DFT results

Crystal & Symmetry & Case & Functional & Remark & Result & expt. \\
\hline
TaMo & Cmmm & (100) surface, 6.5 Å film & EAM (force field) & - & surface energy 2.49 J/m2 & - \\
Sc2OSeTe & R3m & - & GGA-PBEsol & - & density of states within about 0.2 eV of the Fermi level 0.172 states/eV per atom & - \\
3R-molybdenum(IV) selenide & - & - & r2SCAN+D3(BJ) & - & lattice constant a 3.305 Å; lattice constant c 19.44 Å & a = 3.296 Å (3R) \\
ScSbSe2Te & R3m & 2D slab, layer count 1 & PBE+D3(BJ) & - & formation energy -0.78 eV/atom & - \\
InGa3Al2As2Sb4 & C2 & - & GGA-PBEsol & - & volume 22.1 Å³/atom & - \\
lanthanum yttriate(11-20) surface & P3m1 & 3.8 Å thick film & HSE06@PBE & - & ionization energy 5.53 eV & - \\
zinc telluride & - & (10-10) slab, ~11 Å thick & HSE06@PBE & - & calculated band gap 2.37 eV & - \\
Ge5SiC2 & P3m1 & Ga substituting for Ge (Ga_Ge) (next to 3 Ge and 1 Si), substituted fraction x = 1/20 & r2SCAN+rVV10 & doubtful: it includes the strain energy of another functional's geometry & substitution energy -0.26 eV & - \\
AgCuNiSn(100) surface & Pmn21 & 8.9 Å thick film & GGA-PBE & doubtful & density of states within about 0.2 eV of the Fermi level 0.566 states/eV per atom & - \\
theta-CuGa2 & P4/mmm & Pt substituting for Cu (Pt_Cu), 25% Pt-doped, under -0.75% (001) epitaxial strain & GGA-PBEsol & - & lattice constant a 2.788 Å; lattice constant c 5.850 Å; mean distance from the doped site to its 12 nearest neighbours 2.679 Å; change in volume per atom 1.089 % & - \\
orthorhombic zinc silicon nitride(010) surface & - & 15.8 Å thick film & GGA-PBE & - & surface energy 1.91 J/m2 & - \\
SnGeSi2O8 & C2 & Fe substituting for Ge (Fe_Ge), substituted fraction x = 1/4 & GGA-PBEsol & - & net spin moment of the cell 4 μB; largest spin moment on one atom 2.743 μB & - \\
titanium digermanide(010) surface & Immm & 8.8 Å thick film & optB86b-vdW & doubtful & density of states within about 0.2 eV of the Fermi level 0.475 states/eV per atom & - \\
ScInGa2O6 & R3 & neutral O vacancy defect (Vac_O) (site 2 of 2), calculated in a cell of 40 atoms & GGA-PBEsol & - & mean outward shift of the defect site's first shell of neighbours -0.070 Å; largest shift of a host atom 0.528 Å & - \\
L10 PdPt & P4/mmm & neutral interstitial O (O_i), in the platinum-rich limit, using a cell of 32 atoms & SevenNet-l3i5 (machine-learned potential) & - & formation energy 0.72 eV & - \\
SnGeSi4 & Cm & In substituting for Si (site 3 of 8), 1 in 24 & PET-OMat-S (machine-learned potential) & - & substitution energy 0.76 eV & - \\
ZnHg8S3Te6 & P31m & - & rSCAN & - & calculated band gap 0.00 eV & - \\
MoCrC2 & P63/mmc & vanadium substituting for Mo, substituted fraction x = 1/8 & GGA-PBE & doubtful: it includes the strain energy of another functional's geometry & substitution energy -0.44 eV & - \\
HfNb2TiSi4 & R3m & neutral Hf vacancy defect (Vac_Hf), 32 atoms per supercell, pure elements as reference & vdW-DF-cx & doubtful: it includes the strain energy of another functional's geometry & formation energy 3.42 eV & - \\
niobium diarsenide(110) surface & I4/mmm & 12.0 Å thick film & GGA-PBEsol & - & work function 4.35 eV & - \\
MoAlSi & P3212 & - & DFT-LDA & - & calculated band gap 0.00 eV & - \\
VMo4(010) surface & Fmmm & 4.4 Å thick film & GGA-PBE & - & surface energy 2.72 J/m2 & - \\
La2Sb & I4/mmm & - & r2SCAN meta-GGA & - & density of states within about 0.4 eV of the Fermi level 1.098 states/eV per atom & - \\
tungsten(IV) sulfide & P63/mmc & 2D slab, 3-layer slab & PET-MAD-S 1.6+D3(BJ) (machine-learned potential) & - & cleavage energy 0.51 J/m2 & - \\